First-principles data

Formula & Case & Method & Remark & Mg 2p3/2 binding energy (referenced to the vacuum level of the adsorbate-free surface, calibrated to one measured line) [eV] \\
\hline
bare MgO(100) & surface Mg atom (bonded to 5 O; 2.2 Å below the adsorbate-free surface's top heavy atom) beside intact adsorbed Si2Cl6, coverage 0.71 per nm² & HSE06 ΔSCF on r2SCAN+rVV10 geometries & its lab check passed, but had no case like this; its calibration, in a metal, may not carry over; a bond of the surface opens & 53.63 \\